Within HISS, a threefold-coordinated Si atom bonded to two Si and one O near the interface in HfO2 on Si(001) with a nitrided SiO2 interlayer (0.4 Å into the Si from interface 1, the upper (001) face of Si against SiO2, total charge 0, reaction: Si• + H2 → Si-H + H) (remark: one path at one site in one model; the released atom ends up bonded, not free; the same calculation in HSE06 missed its lab check) is found to have an energy of the initial state relative to the neutral dangling bond alone and H2 in the gas of 0.08 eV, an energy of the transition state relative to the neutral dangling bond alone and H2 in the gas of 0.94 eV and a reaction energy from separated reactants to separated products of 0.82 eV. a near-interface Si dangling bond backed by three N, Si3N4 on the polar faces of Al0.25Ga0.75N (5.1 Å into the amorphous Si3N4 from interface 2, the N face, (000-1), of Al0.25Ga0.75N against Si3N4, total charge 0, reaction: Si• + H2 → Si-H + H) was studied in LC-ωPBE (remark: one path at one site in one model; not checked against measurements), where its energy of the initial state relative to the neutral dangling bond alone and H2 in the gas equals 0.41 eV, its energy of the transition state relative to the neutral dangling bond alone and H2 in the gas equals 0.85 eV, its energy of the final state relative to the neutral dangling bond alone and H2 in the gas equals 0.61 eV and its reaction energy from separated reactants to separated products equals 0.42 eV. an N dangling bond with three Ga back bonds close to the interface of Al2SiO5 on (0001) GaN (1.1 Å into the GaN from interface 2, the N face, (000-1), of GaN against Al2SiO5, total charge 0, reaction: among the atoms of N• + H2, a step that breaks N-H and forms N-H) was studied in LC-ωPBE (remark: one path at one site in one model; the dangling bond's spin starts on another atom; not checked against measurements), where its energy of the initial state relative to the neutral dangling bond alone and H2 in the gas equals 0.12 eV, its energy of the final state relative to the neutral dangling bond alone and H2 in the gas equals 0.12 eV and its reaction energy from separated reactants to separated products equals -0.42 eV. the •Si≡C3 defect near the SiO2/4H-SiC(1-100) interface (0.2 Å into the 4H-SiC from interface 1, total charge 0, reaction: Si• + H2 → Si-H + H) was studied in r2SCAN (remark: one path at one site in one model; the same calculation in HSE06 missed its lab check), where its energy of the initial state relative to the neutral dangling bond alone and H2 in the gas equals -0.02 eV and its reaction energy from separated reactants to separated products equals 0.78 eV. Within HISS, an N dangling bond (backed by three Ga) near the interface of Si3N4 on the polar faces of GaN (0.8 Å into the GaN from interface 2, the N face, (000-1), of GaN against Si3N4, total charge 0, reaction: N• + H2 → N-H + H) (remark: one path at one site in one model; the released atom ends up bonded, not free; the reactants have a lower arrangement; not checked against measurements) is found to have an energy of the initial state relative to the neutral dangling bond alone and H2 in the gas of 0.27 eV. a Si dangling bond (backed by three O) near the interface of nitrided SiO2 on Si0.75Ge0.25(110) strained to Si (6.1 Å into the amorphous SiO2 from interface 1, total charge 0, reaction: Si• + H2 → Si-H + H) was studied in r2SCAN (remark: one path at one site in one model; the same calculation in HSE06 missed its lab check), where its energy of the initial state relative to the neutral dangling bond alone and H2 in the gas equals -0.02 eV, its energy of the transition state relative to the neutral dangling bond alone and H2 in the gas equals 0.44 eV, its energy of the final state relative to the neutral dangling bond alone and H2 in the gas equals 0.38 eV and its reaction energy from separated reactants to separated products equals 0.45 eV. Within r2SCAN, a Ge dangling bond with mixed back-bonding (two Si, one Ge) near SiO2-covered relaxed Si0.5Ge0.5(001) (0.5 Å into the Si0.5Ge0.5 from interface 2, total charge 0, reaction: Ge• + H2 → Ge-H + H) (remark: one path at one site in one model; the released atom ends up bonded, not free; the same calculation in HSE06 missed its lab check) is found to have an energy of the initial state relative to the neutral dangling bond alone and H2 in the gas of -0.02 eV and a reaction energy from separated reactants to separated products of 1.48 eV. Within HSE06, a Ga dangling bond with two As and one O back-bond near the Al2O3/Ga-terminated GaAs(001) interface (0.8 Å into the GaAs from interface 1, the upper cation-terminated (001) face of GaAs against Al2O3, total charge 0, reaction: Ga• + H2 → Ga-H + H) (remark: one path at one site in one model; the released atom ends up bonded, not free; not checked against measurements) is found to have an energy of the initial state relative to the neutral dangling bond alone and H2 in the gas of 0.52 eV, an energy of the transition state relative to the neutral dangling bond alone and H2 in the gas of 1.24 eV, an energy of the final state relative to the neutral dangling bond alone and H2 in the gas of 0.39 eV and a reaction energy from separated reactants to separated products of 1.40 eV. an N dangling bond (backed by two Ga and one Al) near the interface of Al2O3 on Al0.25Ga0.75N(0001) (1.1 Å into the Al0.25Ga0.75N from interface 2, the N face, (000-1), of Al0.25Ga0.75N against Al2O3, total charge 0, reaction: N• + H2 → N-H + H) was studied in HSE06 (remark: one path at one site in one model; the start was held apart, and is no minimum; not checked against measurements), where its energy of the initial state relative to the neutral dangling bond alone and H2 in the gas equals 0.85 eV. Within HISS, an N dangling bond (backed by three Ga) near the interface of SiO2 on the polar faces of Al0.25Ga0.75N (0.9 Å into the Al0.25Ga0.75N from interface 2, the N face, (000-1), of Al0.25Ga0.75N against SiO2, total charge 0, reaction: N• + H2 → N-H + H) (remark: one path at one site in one model; not checked against measurements) is found to have an energy of the initial state relative to the neutral dangling bond alone and H2 in the gas of -0.01 eV, an energy of the final state relative to the neutral dangling bond alone and H2 in the gas of -0.45 eV and a reaction energy from separated reactants to separated products of -0.47 eV. a Si dangling bond back-bonded to three Si atoms near the HfO2/Si(001) interface (0.6 Å into the Si from interface 1, the upper (001) face of Si against HfO2, total charge 0, reaction: Si• + H2 → Si-H + H) was studied in r2SCAN (remark: one path at one site in one model; the released atom ends up bonded, not free; the same calculation in HSE06 missed its lab check), where its energy of the initial state relative to the neutral dangling bond alone and H2 in the gas equals 0.29 eV, its energy of the transition state relative to the neutral dangling bond alone and H2 in the gas equals 1.32 eV, its energy of the final state relative to the neutral dangling bond alone and H2 in the gas equals 0.59 eV and its reaction energy from separated reactants to separated products equals 1.37 eV. a Ge dangling bond back-bonded to three Ge atoms near the Al2O3/Ge(001) interface (0.6 Å into the Ge from interface 2, the lower (001) face of Ge against Al2O3, total charge 0, reaction: Ge• + H2 → Ge-H + H) was studied in LC-ωPBE (remark: one path at one site in one model; the released atom ends up bonded, not free; an end point may not be fully relaxed; not checked against measurements), where its energy of the initial state relative to the neutral dangling bond alone and H2 in the gas equals 0.16 eV, its energy of the transition state relative to the neutral dangling bond alone and H2 in the gas equals 1.43 eV and its reaction energy from separated reactants to separated products equals 1.28 eV. a Si dangling bond backed by two O and one Si near the SiO2/Si(001) interface (model 2) (0.9 Å into the amorphous SiO2 from interface 1, total charge 0, reaction: Si• + H2 → Si-H + H) was studied in r2SCAN+rVV10 (remark: one path at one site in one model; the same calculation in HSE06 missed its lab check), where its energy of the initial state relative to the neutral dangling bond alone and H2 in the gas equals -0.12 eV, its energy of the transition state relative to the neutral dangling bond alone and H2 in the gas equals 0.75 eV and its reaction energy from separated reactants to separated products equals 0.89 eV. the near-interface indium dangling bond (backed by two phosphorus atoms and one oxygen atom) in a stack of Al2O3 on indium-terminated InP(001) (0.5 Å into the InP from interface 1, the upper cation-terminated (001) face of InP against Al2O3, total charge 0, reaction: In• + H2 → In-H + H) was studied in HSE06 (remark: one path at one site in one model; the released atom ends up bonded, not free; not checked against measurements), where its energy of the initial state relative to the neutral dangling bond alone and H2 in the gas equals 0.07 eV, its energy of the transition state relative to the neutral dangling bond alone and H2 in the gas equals 1.26 eV and its reaction energy from separated reactants to separated products equals 1.77 eV. a Ga dangling bond back-bonded to three N atoms near the HfO2/GaN(0001) interface (0.7 Å into the GaN from interface 1, the Ga face, (0001), of GaN against HfO2, total charge 0, reaction: Ga• + H2 → Ga-H + H) was studied in r2SCAN (remark: one path at one site in one model; the released atom ends up bonded, not free; not checked against measurements), where its energy of the initial state relative to the neutral dangling bond alone and H2 in the gas equals 0.23 eV and its reaction energy from separated reactants to separated products equals 1.13 eV. Within HISS, the •C≡Si3 defect near the Al2O3/4H-SiC(0001) interface (1.0 Å into the 4H-SiC from interface 2, the C face, (000-1), of 4H-SiC against Al2O3, total charge 0, reaction: among the atoms of C• + H2, a step that breaks C-H and Al-H and forms C-H, Al-H and Al-H) (remark: one path at one site in one model; the dangling bond's spin starts on another atom; an end point may not be fully relaxed; the path dips below its start; the same calculation in HSE06 missed its lab check) is found to have an energy of the initial state relative to the neutral dangling bond alone and H2 in the gas of 1.46 eV.